First-principles data

Al(CH<sub>3</sub>)ClI adsorbed on the Al-terminated Al<sub>3</sub>Ti(110) surface by optB88-vdW//rev-vdW-DF2 (remark: the same calculation in rev-vdW-DF2 missed its lab check on binding energies; some starts fell apart, so it may be short-lived) => harmonic Gibbs free energy of adsorption at 10 Pa and 200 °C -0.52 eV, harmonic Gibbs free energy of adsorption at 10 Pa and 300 °C -0.25 eV, harmonic Gibbs free energy of adsorption at 10 Pa and 400 °C 0.02 eV
gaseous AuF2, name: gold difluoride by ωB97X-D3(BJ) => r(Au-F) (center to ligand) 1.889 Å, fluorine–gold–fluorine angle 180 deg
gas-phase reaction Al(CH3CH(CH3)O)(CH3)2 + SiH(NH2)3 → AlH(CH3)2 + Si(NH2)3(OCH(CH3)2), second reactant: a molecular model of a hydride on nitride; surface modeled: silicon nitride by r2SCAN-D4//ωB97X-D3(BJ) (remark: not checked against measurements; the saddle lies below the separated products) => enthalpy of the singlet transition state relative to the separated reactants at 298 K -16.2 kJ/mol
monoclinic (P21/c) Hf0.5Zr0.5O2 with Gd on 6.25% of the cation sites and compensating vacancies on 1.56% of the O sites, clamped to the polar phase's (001) plane at +2% biaxial strain, in its own lowest orientation, one quasi-random Hf15Zr15Gd2O63 cell by r2SCAN+rVV10 => Gd effective coordination number 6.8, average bond length of Gd 2.295 Å, Hf effective coordination number 6.5, average bond length of Hf 2.122 Å, Zr effective coordination number 6.6, average bond length of Zr 2.137 Å
Ga<sub>2</sub>O<sub>3</sub> (amorphous), Ga atom (bonded to 4 O; 3.45 Å from the defect) at interstitial H (charge -1; as H on metal; nearest metals Ga at 1.5 Å, Ga at 2.9 Å, Ga at 2.9 Å, Ga at 3.0 Å and Ga at 3.0 Å) by r²SCAN (remark: such values missed their lab check; a learned potential made the glass; usually not the lowest form at this charge; includes a lasting rearrangement of the glass) => gallium-71 quadrupolar coupling C_Q -20.5 MHz, asymmetry parameter of the nuclear quadrupole interaction 0.39
bare ruthenium(0001), reaction MoCl5 → MoCl5* (between the inhibitors) at a full inhibitor layer of butanal (bound by butanal → C4H7O* + ½ H2; 3.8 per nm²), surface cell area 1.57 nm², p = 10 Pa by transition-state theory on rev-vdW-DF2//r2SCAN+rVV10 (remark: not checked against measurements; from a constrained structure, not a true saddle; the adsorbed precursor is ionized, so this holds only at about one per cell; the top may be a constrained point on the way into the layer; with estimated vibrations) => log k (base 10, k in s⁻¹) for the surface reaction from the adsorbed state at 400 °C 10.4
the gas-phase reaction [CaMe2]2 → 2 CaMe2 by ωB97M(2)//PBE0-D3(BJ) (remark: not checked against measurements) => enthalpy of dissociation at 298 K 212.7 kJ/mol
amorphous InGaZnO<sub>4</sub> generated with a cooling rate of 3 K/ps, Zn atom (neighbours O at 1.87, 1.92, 1.98 and 2.04 Å; nearest metal Zn at 3.11 Å), defect-free, melt-quenched sample 5 by LAK ΔSCF on r2SCAN geometries (remark: not checked against measurements; a learned potential made the glass) => core-electron binding energy shift ΔCEBE of Zn 2p from the Zn mean in the defect-free film -0.61 eV